Computed values

rev-vdW-DF2 run on Co(CH2CHCH2)(CO)3* on Si-terminated CoSi2(111) precovered by CH2CHCH2* at 6.1 nm⁻², 1.49 nm² cell (remark: this method missed its lab check on clean surfaces; the surface itself rearranges) finished: adsorption energy (negative if bound) = -0.51 eV, change in adsorption energy from the clean surface (positive if weaker) = 0.05 eV
r²SCAN+rVV10//rev-vdW-DF2 run on Cu(acac)2 adsorbed on Al/Cu-terminated θ-CuAl2(101), acac: acetylacetonate (remark: the same calculation in rev-vdW-DF2 missed its lab check; some starts fell apart, so it may be short-lived) finished: adsorption energy (negative if bound) = -4.61 eV, formation energy (against Cu(s), CH4(g), H2O(g) and H2(g)) = 8.47 eV
r²SCAN+rVV10//rev-vdW-DF2 run on CH3 adsorbed on Mo(110) precovered with 6.2 I per nm², 1.12 nm² cell (remark: the same calculation in rev-vdW-DF2 missed its lab check on clean surfaces) finished: adsorption energy (negative if bound) = -1.88 eV, change in adsorption energy from the clean surface (positive if weaker) = 0.77 eV
optB88-vdW//rev-vdW-DF2 run on Ru(Me-amd)2(CO)2 adsorbed on Ru(0001) precovered with 13.2 Al per nm², 1.59 nm² cell, Me-amd: N,N'-dimethylacetamidinate (remark: the same calculation in rev-vdW-DF2 missed its lab check on clean surfaces; the search may have missed a lower arrangement of the layer) finished: adsorption energy (negative if bound) = -2.03 eV
optB88-vdW//rev-vdW-DF2 run on Al(MeCp)(CH3)2 adsorbed on Al-terminated D023-ZrAl3(110) (remark: the same calculation in rev-vdW-DF2 missed its lab check; some starts fell apart, so it may be short-lived) finished: adsorption energy (negative if bound) = -1.55 eV, formation energy (against Al(s), CH4(g) and H2(g)) = 5.87 eV
optB88-vdW//rev-vdW-DF2 run on Rh(C2H4)2(acetylacetonato) complex on Rh(111) pre-dosed with 15.9 Zn per nm², 1.57 nm² cell, acac: acetylacetonate (remark: the same calculation in rev-vdW-DF2 missed its lab check on clean surfaces) finished: adsorption energy (negative if bound) = -1.03 eV
rev-vdW-DF2//r²SCAN+rVV10 run on pyridine adsorbed on bare diamond(100), with symmetric dimers (2×1), coverage 0.99 per nm², intact (remark: the same calculation in r2SCAN+rVV10 missed its lab check) finished: adsorption energy (negative if bound) = -5.57 eV
ωB97M-V//r²SCAN+rVV10 run on SiMe3Cl adsorbed on fluorinated wurtzite ZnO(0001), with 5.6 bridging F per nm², coverage 0.92 per nm², intact (remark: not checked against measurements; the slab has an unscreened polarization field; at best metastable, as a reacted form is lower in r2SCAN+rVV10; a bond of the surface opens) finished: adsorption energy (negative if bound) = -0.97 eV
r²SCAN+rVV10//rev-vdW-DF2 run on SiHCl3 on TaSi2(10-12) with Si termination and an Cl precoverage of 7.9 per nm², 1.53 nm² cell (remark: the same calculation in rev-vdW-DF2 missed its lab check on clean surfaces; the surface itself rearranges; the layer rearranges into a lower form than its reference; may include a further rebuilding of the surface) finished: adsorption energy (negative if bound) = -0.31 eV
RPBE-D3//r²SCAN+rVV10 run on MoO2Cl2 adsorbate on a hydroxylated monoclinic ZrO2(001) surface with a bridging OH coverage of 7.5 per nm², coverage 0.93 per nm², intact (remark: not checked against measurements; partly dissociated, with a bond stretched by over 18%; distant slab atoms move, so it may depend on the cell's size) finished: adsorption energy (negative if bound) = -1.34 eV
ωB97M-V//r²SCAN+rVV10 run on RuCp2 adsorbed on chlorinated α-Al2O3(0001), with 5.1 terminal Cl and 5.1 bridging OH per nm², coverage 0.73 per nm², intact (remark: not checked against measurements) finished: adsorption energy (negative if bound) = -0.38 eV
optB88-vdW//rev-vdW-DF2 run on adsorbed cyclo-CH2CH2CH2CH2CH2CH2 on the (100) surface of iridium (remark: the same calculation in rev-vdW-DF2 missed its lab check) finished: adsorption energy (negative if bound) = -0.81 eV, formation energy (against CH4(g) and H2(g)) = 3.01 eV
rev-vdW-DF2//r²SCAN+rVV10 run on Ti(OiPr)4 adsorbed on bare GaAs(110), coverage 0.55 per nm², intact (remark: the same calculation in r2SCAN+rVV10 missed its lab check) finished: adsorption energy (negative if bound) = -1.44 eV
r²SCAN+rVV10//rev-vdW-DF2 run on SiH3CH3 adsorbed on Si-terminated MnP-type RhSi(011) (axes b < a < c) precovered with 12.6 Si per nm², 1.58 nm² cell (remark: the same calculation in rev-vdW-DF2 missed its lab check on clean surfaces; the search may have missed a lower arrangement of the layer) finished: adsorption energy (negative if bound) = -0.34 eV
rev-vdW-DF2 run on TiF4 adsorbed on Al-terminated γ-TiAl(110) precovered with 17.5 Al per nm², 1.37 nm² cell (remark: this method missed its lab check on clean surfaces) finished: adsorption energy (negative if bound) = -1.60 eV, change in adsorption energy from the clean surface (positive if weaker) = 0.90 eV
ωB97M-V//r²SCAN+rVV10 run on SiMe4 adsorbed on amorphous HfO2 with 6.7 F per nm², coverage 0.84 per nm², intact (remark: not checked against measurements; one small patch, and a learned potential made the glass; the surface is metastable, as it has a lower form) finished: adsorption energy (negative if bound) = -0.72 eV
rev-vdW-DF2//r²SCAN+rVV10 run on NO on a Ge(100)-(2×1) slab whose dimer atoms each carry one H, coverage 0.78 per nm², intact (remark: not checked against measurements; at best metastable, as a reacted form is lower in r2SCAN+rVV10) finished: adsorption energy (negative if bound) = -0.23 eV
r²SCAN+rVV10//rev-vdW-DF2 run on Ru(CO)5 adsorbed on Al-terminated RuAl(100) precovered with 5.0 C2H5 per nm², 1.61 nm² cell (remark: the same calculation in rev-vdW-DF2 missed its lab check on clean surfaces) finished: adsorption energy (negative if bound) = -1.00 eV, change in adsorption energy from the clean surface (positive if weaker) = 1.31 eV
rev-vdW-DF2//r²SCAN+rVV10 run on CO on AlN(10-10) where each outermost Al holds one NH2 and each outermost N holds one H, coverage 1.08 per nm², intact (remark: not checked against measurements) finished: adsorption energy (negative if bound) = -0.15 eV
RPBE//rev-vdW-DF2 run on SiF2I2 surface species on NiSi(010) with Ni and Si in the outermost layer (axis lengths b < a < c) (remark: the same calculation in rev-vdW-DF2 missed its lab check) finished: adsorption energy (negative if bound) = 0.38 eV, formation energy (against HF(g), SiH4(g), HI(g) and H2(g)) = -2.99 eV
RPBE-D3//r²SCAN+rVV10 run on ZnEt2 adsorbed on bare rutile GeO2(110), coverage 0.93 per nm², intact (remark: not checked against measurements; depends on the slab's thickness; at best metastable, as a reacted form is lower in r2SCAN+rVV10) finished: adsorption energy (negative if bound) = -0.91 eV
rev-vdW-DF2 run on SiCl4 on (CH3)3CN-precovered (2.4 nm⁻²) Si-terminated tetragonal MoSi2(112), 1.65 nm² cell (remark: this method missed its lab check on clean surfaces) finished: adsorption energy (negative if bound) = -0.40 eV
optB88-vdW//rev-vdW-DF2 run on tmeda adsorbed on Si-terminated NiSi2(111) precovered with 15.6 Ni per nm², 1.15 nm² cell, tmeda: tetramethylethylenediamine (remark: the same calculation in rev-vdW-DF2 missed its lab check on clean surfaces) finished: adsorption energy (negative if bound) = -2.30 eV, change in adsorption energy from the clean surface (positive if weaker) = -0.71 eV
ωB97M-V//r²SCAN+rVV10 run on NH2 adsorbed on GaN(0001), with H on three in four of the top Ga atoms, coverage 0.95 per nm², intact (remark: not checked against measurements; the slab has an unscreened polarization field; at best metastable, as a reacted form is lower in r2SCAN+rVV10) finished: adsorption energy (negative if bound) = -1.66 eV